Q: What does SCAN+rVV10 give for a neutral missing Zn atom (v$_\text{Zn}$) (site 2 of 5) in monoclinic MgZn$_5$O$_6$ (space group Pm) (24-atom supercell, referenced to the pure elements) (remark: doubtful: it includes the strain energy of another functional's geometry)?
A: The energy of formation is 6.0 eV.

Q: What does r2SCAN give for neutral antisite Ir on the Pd sublattice (Ir$_\text{Pd}$) in tetragonal Y$_5$Ir$_4$Pd (space group P4/mmm) (40 atoms/cell)?
A: The electronic density of states near the Fermi level (within about 0.4 eV) is 0.445 states/eV per atom.

Task: estimate the HSE06 result for a neutral O self-interstitial (O$_\text{i}$) in triclinic Y$_3$PO$_3$ (space group P-1) (28 atoms/cell).
Answer: computed widest gap in the density of states around E$_F$ 2.158 eV and computed energy gap between occupied and unoccupied states 2.158 eV

Q: What does MS-PBEl give for Ga substituting for As in Ni2As (space group Fm-3m) (6.25% Ga)?
A: The electronic density of states near the Fermi level (within about 0.4 eV) is 0.799 states/eV per atom.

Task: estimate the r2SCAN+SOC result for a substitutional Ga impurity at the Si site (Ga$_\text{Si}$) in trigonal La$_3$CuAl$_3$Si$_2$ (space group P31m) (1 out of 6) (remark: doubtful: it includes the strain energy of another functional's geometry).
Answer: substitution energy 0.1 eV

Q: What does r2SCAN give for NaLiReI6 (space group P312) (remark: not the ground state)?
A: The net magnetization is 0.3 μB/atom.

Task: estimate the r2SCAN+D3(BJ)+SOC result for the (11-20) surface of KPtF6 (space group R-3m) (11.4 Å film).
Answer: surface formation energy 0.2 J/m^2

Task: estimate the PBEsol result for tetragonal SrCa$_2$Al (space group P4/mmm).
Answer: E$_f$ -0.1 eV atom⁻¹

Task: estimate the HSE12 result for tetragonal TaPdZn$_2$ (space group P4/mmm).
Answer: electronic density of states near the Fermi level (within about 0.2 eV) 0.260 states/eV per atom and average band velocity magnitude at E$_F$ 7.479 10⁵ m/s

Q: What does HSE06+D3 give for an atomically thin sheet of trigonal SiBiTe$_3$ (space group P-31m) (2-layer-thick film)?
A: The energy of cleavage is 0.2 J/m^2.

Q: What does r2SCAN give for rhombohedral Li$_2$SrAg$_2$P$_2$ (space group R-3m)?
A: The V/N is 19 Å³/atom.

Task: estimate the HSE06+D3 result for an atomically thin sheet of rhombohedral HfSe$_2$ (space group R-3m) (4-layer-thick film).
Answer: computed band gap 1.1 eV
Experimentally, bulk HfSe2 (P-3m1) has a band gap of 1.1 eV.

Q: What does HLE16 give for fluorite NpO$_2$?
A: The net magnetization is 1.0 μB/atom.

Task: estimate the WC result for the (11-20) surface of LiN3 (space group R-3m) (9.7 Å film).
Answer: electron affinity χ 2.5 eV

Q: What does HSE06 give for Zn3Al (space group P4/mmm) (remark: doubtful)?
A: The average band velocity magnitude at E$_F$ is 13.18 10⁵ m/s.

Q: What does N12 give for cubic Pt$_2$InGa$_3$ (space group Pn-3m)?
A: The V/N is 18 Å³/atom.

Task: estimate the optB88-vdW result for a neutral Ta self-interstitial (Ta$_\text{i}$) in trigonal TaMo$_3$S$_7$Te (space group P3m1) (36 atoms/cell).
Answer: electronic density of states near the Fermi level (within about 0.4 eV) 0.240 states/eV per atom

Task: estimate the HSE06 result for orthorhombic GaTaO$_4$(110) surface (space group Pnc2) (thickness t = 8.5 Å).
Answer: ionization potential 9.5 eV

Task: estimate the r2SCAN result for Nb3WPt2Al6 (space group R3m).
Answer: E$_f$ -0.7 eV atom⁻¹

Task: estimate the HSE06 result for a neutral missing Ti atom (v$_\text{Ti}$) in cubic TiAl$_7$ (space group Fm-3m) (Ti-rich limit, 32-atom supercell) (remark: doubtful: it includes the strain energy of another functional's geometry).
Answer: energy of formation 1.2 eV

Q: What does HSE06 give for a substitutional Pd impurity at the Cu site (Pd$_\text{Cu}$) (site 2 of 2) in monoclinic Cu$_2$GaAlS$_2$Se$_2$ (space group C2) (1 out of 10) (remark: doubtful)?
A: The computed widest gap in the density of states around E$_F$ is 1.294 eV.

Q: What does PET-MAD-S 1.6 (machine-learned potential) give for rhombohedral WPd$_4$ (space group R-3m)?
A: The E$_f$ is 0.0 eV atom⁻¹.

Q: What does r2SCAN give for a substitutional B impurity at the Ge site (B$_\text{Ge}$) in monoclinic CaGeTe$_2$ (space group Pm) (1 out of 8)?
A: The unit-cell edge length a is 4.545 Å, the lattice parameter b is 4.311 Å, the c-axis lattice parameter is 6.343 Å, the ⟨d⟩ from the doped site to its 3 NNs is 2.273 Å and the change in average atomic volume is -0.711 %.

Task: estimate the r2SCAN+rVV10 result for the (10-10) surface of CdCo2F6 (space group P-31m) (4.5 Å film).
Answer: electron affinity χ 3.9 eV

Q: What does HSE06 give for orthorhombic V$_3$Ru$_5$(100) surface (space group Pbam) (thickness t = 5.2 Å)?
A: The electronic density of states near the Fermi level (within about 0.2 eV) is 0.638 states/eV per atom.

Task: estimate the r2SCAN+D3(BJ)-ATM result for trigonal Mg$_3$RhCu$_2$ (space group P-3m1).
Answer: electronic density of states near the Fermi level (within about 0.2 eV) 0.369 states/eV per atom

Task: estimate the SOGGA result for a neutral Se-on-Ag antisite (site 1 of 2) in Ag2CuAlSe4 (space group I-4) (32-atom cell).
Answer: electronic density of states near the Fermi level (within about 0.4 eV) 0.553 states/eV per atom

Task: estimate the r2SCAN result for a neutral Br vacancy in Cs2ZrCl4Br2 (space group C2/m) (36-atom cell).
Answer: total spin magnetic moment of the cell 1 μB and highest spin moment of any atom 0.515 μB

Task: estimate the r2SCAN+rVV10 result for μ-Ta$_6$Ni$_7$(10-11) surface (thickness t = 4.1 Å).
Answer: electronic density of states near the Fermi level (within about 0.2 eV) 1.117 states/eV per atom

Task: estimate the HISS result for a substitutional P impurity at the Te site (P$_\text{Te}$) in tetragonal Zr$_5$Te$_4$ (space group I4/m) (1 out of 12).
Answer: electronic density of states near the Fermi level (within about 0.4 eV) 0.536 states/eV per atom

Task: estimate the mBEEF result for monoclinic La$_8$AuZn$_2$ (space group C2/m) (remark: doubtful: it includes the strain energy of another functional's geometry).
Answer: E$_f$ -0.3 eV atom⁻¹

Task: estimate the r2SCAN result for a neutral missing Sc atom (v$_\text{Sc}$) in tetragonal ScFe$_4$Si$_2$ (space group P4$_2$/mnm) (28-atom supercell, referenced to the pure elements) (remark: doubtful: it relaxed to a cell whose proportions differ from the given one's by over 8%).
Answer: energy of formation 4.4 eV